Computed values

Q: What does r2SCAN + dilute-defect thermodynamics give for WAl<sub>5</sub> (P6<sub>3</sub>22) (off-stoichiometric, +0.2 at.% W) (remark: this method missed its lab check on diffusion in compounds; a lower path may exist; may depend on the cell's size)?
A: The effective activation energy at 300 °C of diffusion by the W interstitial, formation plus migration (in the basal plane) is 6.02 eV.